DFT results

When Ta–O bond cleavage in TaO(OH)2-OTaO(OH)2 (a cluster model of Ta2O5) by H2O2 in aqueous solution with the reagent's O–O bond left intact (with 3 extra explicit water molecules and 1 M etchant, route where the new group first attaches to the metal) is calculated with r²SCAN-D4/SMD//B3LYP-D4 (remark: this method missed its lab check; includes the metal's uptake of water; the metal may hold too few waters; forms with a further bridge, which can be much lower, were left out), the ΔG(isolated reactants → TS4 with 2 H transfers) at 25 °C is -71.1 kJ/mol, the Gibbs energy of the fourth intermediate relative to the separated reactants (with the bond whole and a new group other than water on the metal, 25 °C) is -104.0 kJ/mol, the relative Gibbs energy of transition state 5 (Ta–O scission, 25 °C, separated reactants = 0) is -56.7 kJ/mol and the ΔG of the product complex vs. separated reactants (25 °C) is -72.0 kJ/mol. We ran HSE06 hybrid DFT on fluorine substituting for oxygen in amorphous indium zinc oxide with In:Zn = 1:2 (at an O site originally bonded to Zn at 2.02 Å, In at 2.09 Å, In at 2.13 Å, Zn at 2.22 Å, Fermi level at the conduction band minimum, against ½F2 and ½O2) (remark: a learned potential made the glass; not checked against measurements; one site in one model; may include the glass's own relaxation) and found that its formation energy of the defect in the +1 charge state is -0.70 eV. We ran r²SCAN+rVV10//rev-vdW-DF2 on splitting of CHOH* into co-products CH* and OH* on the (10-11) face of ruthenium (remark: not checked against measurements) and found that its reaction energy for separately adsorbed reactants and products is -1.94 eV. When an O atom (bonded to 3 In and 1 Ga; 3.40 Å from the defect) at interstitial H (charge -1; as H on metal; nearest metals In at 1.8 Å, In at 2.1 Å, In at 2.9 Å, In at 2.9 Å and In at 3.2 Å) in amorphous oxide with a metal composition of In:Ga:Zn = 10:1:1 is calculated with HSE06 on r²SCAN geometries (remark: such values missed their lab check; a learned potential made the glass; usually not the lowest form at this charge), the ¹⁷O quadrupole coupling constant (C_Q) is -0.82 MHz. We ran r²SCAN ΔSCF on r²SCAN+rVV10 geometries on an F atom (bonded to Si of the surface) of reacted CF2 (split into CF (on Ni and Si) and F (on Si)) on clean NiSi(010) surface (indexed in Pnma with b as the shortest axis) (coverage = 0.89/nm2) (remark: its lab check passed, but had no case like this; the thin slab distorts; the surface is metastable, as it has a lower form; other products may be lower) and found that its F 1s core-electron binding energy (CEBE) from E_F on a scale anchored to one measured line is 684.96 eV. We ran r2SCAN meta-GGA on an isolated 2.96 nm thick (110) slab of IrAl in Pm-3m (14 monolayers, 300 K, transport along [001]) (remark: not checked against measurements) and found that its ballistic electrical conductance per unit width with a rigid -0.2 eV shift of the Fermi level is 16.6 G₀/nm, its ballistic electrical conductance per unit width with a rigid -0.1 eV shift of the Fermi level is 16.1 G₀/nm, its ballistic electrical conductance per unit width with a rigid +0.1 eV shift of the Fermi level is 15.2 G₀/nm and its ballistic electrical conductance per unit width with a rigid +0.2 eV shift of the Fermi level is 15.7 G₀/nm. We ran r2SCAN meta-GGA on an O atom (bonded to 2 In, 1 Ga and 1 Zn; 3.04 Å from the defect) at interstitial H (charge +1; as a hydroxyl; nearest metals Ga at 2.4 Å, Zn at 2.7 Å, Zn at 2.8 Å, Zn at 2.9 Å and Ga at 3.0 Å) in amorphous oxide with a metal composition of In:Ga:Zn = 3:1:1 (remark: such values missed their lab check; a learned potential made the glass; the sign means little, as η is near 1) and found that its ¹⁷O quadrupole coupling constant (C_Q) is 2.13 MHz and its EFG asymmetry parameter η is 0.91. When the reaction [CHO2]* + Ru(EtCp)2 → EtCp* + [CHO2]Ru(EtCp) (Ru(EtCp)2 = bis(ethylcyclopentadienyl)ruthenium) at a full inhibitor layer of HCOOH (bound by HCOOH + OH* → CHO2* + H2O; 1.4 per nm²), less one molecule per cell, on SiOCH, modeled as methylated amorphous SiO2 with 2.8 Si-CH3 and 1.4 OH per nm² (1.45 nm² periodic slab model) is calculated with ωB97M-V//r²SCAN+rVV10 (remark: not checked against measurements; one patch of a glass that a learned potential made; the slab may have a lower form), the reaction energy from the separated reactants to the adsorbed products is 2.02 eV and the reaction energy between isolated reactants and isolated products is 3.02 eV. When an inhibitor layer of pyrrole (bound by pyrrole → C4H4N* + ½ H2) on Cu(111) (clean surface) (1.48 nm² periodic slab model) is calculated with rev-vdW-DF2//r²SCAN+rVV10 (remark: r2SCAN+rVV10 missed its lab check on layers' densities and losses), the incremental reaction energy per molecule from 0 to 0.7 molecules per nm² is -0.14 eV, the incremental reaction energy per molecule from 0.7 to 1.3 molecules per nm² is -0.13 eV, the incremental reaction energy per molecule from 1.3 to 2 molecules per nm² is -0.12 eV, the incremental reaction energy per molecule from 2 to 2.7 molecules per nm² is -0.03 eV and the incremental reaction energy per molecule from 2.7 to 3.4 molecules per nm² is -0.12 eV. When a-In-Zn-O (In:Zn = 1:3) containing an H_i defect (simulation cell of 153 atoms, sample ID 4) is calculated with HSE06 + transition-state theory with r²SCAN prefactors (remark: a learned potential made the glass; the activation energy is too high, to judge by measurements; the highest saddle's energy is only estimated), the activation energy of the defect's diffusivity at charge +1, 100 to 400 °C is 1.01 eV and the common logarithm of the pre-exponential diffusion constant D₀ in cm² s⁻¹, charge state +1, 100 to 400 °C is -1.1. We ran r²SCAN ΔSCF on a Zn atom (neighbours O at 1.86, 1.87 and 1.89 Å; nearest metal Zn at 3.18 Å; 2.5 Å from the defect) at interstitial H (charge +1; as a hydroxyl; nearest metals Zn at 2.5 Å, In at 2.6 Å, In at 2.7 Å, In at 2.9 Å and In at 3.2 Å) in amorphous In-Ga-Zn oxide (In:Ga:Zn = 2:1:1) (remark: not checked against measurements; a learned potential made the glass; without the cell's charged background, about 0.2 eV higher per unit of positive charge) and found that its ΔBE(Zn 2p) relative to the Zn mean in the defect-free film is 0.09 eV. When the aqueous half-reaction [Fe(OH)3(H2O)3] + e⁻ ⇌ [Fe(OH)3(H2O)]⁻ + 2 H2O is calculated with PBE0-D3(BJ)/SMD//B3LYP-D4 with 12 explicit outer waters (remark: the method's mean absolute error on like measurements is 0.19 V), the E° vs SHE is 0.02 V. We ran HSE06-D3(BJ)//r²SCAN+rVV10 on the reaction Si-H* + MoO2Cl2 → Si-MoO2Cl* + HCl (with one of its O inserted into a bond of the surface) on Si(100) (2×1) reconstructed surface with every dimer atom capped by one H (1.18 nm² periodic slab model) (remark: r2SCAN+rVV10 missed its lab check on barriers; a lower, reacted state exists; a spin crossing wasn't calculated; a structure isn't fully relaxed; other bonds change too; the saddle may be that of another motion) and found that its activation barrier from the adsorbed state is 1.07 eV. We ran r²SCAN + T-matrix and Boltzmann transport on vanadium at a substitutional site in Ge (q = -1, 2S = 2, no scattering by free electrons or holes) (remark: this method missed its lab check on dopants that give free carriers; leaves out scattering by the defect's spin or reorientation) and found that its concentration of defects at which the phonon thermal conductivity at 300 K falls by 10% is 1.2e+19 cm⁻³ and its concentration of defects at which the phonon thermal conductivity at 300 K falls by 50% is 2.4e+20 cm⁻³. We ran BEEF-vdW + harmonic transition-state theory on rescaled rev-vdW-DF2 geometries and vibrations on inward migration of carbon at the Co/Si-terminated (110) surface of CoSi2 (C coverage 1.2 × 10¹⁴ cm⁻², on-surface → subsurface (to 2.15 Å depth), lowest-energy site for each) (remark: not checked against measurements; a lower route may have been missed) and found that its log₁₀(k/s⁻¹) at 200 °C is 5.0, its log₁₀(k/s⁻¹) at 300 °C is 6.5 and its log₁₀(k/s⁻¹) at 400 °C is 7.5. We ran a collision-limit estimate on r²SCAN-D4//PBE0-D3(BJ) on the gas-phase reaction SiH2(py) → SiH2 + pyridine (py: pyridine) (remark: not checked against measurements) and found that its log10 of the upper limit to the high-pressure-limit rate constant (s⁻¹) at 200 °C is 0.6, its log10 of the upper limit to the high-pressure-limit rate constant (s⁻¹) at 300 °C is 3.6 and its log10 of the upper limit to the high-pressure-limit rate constant (s⁻¹) at 400 °C is 5.6.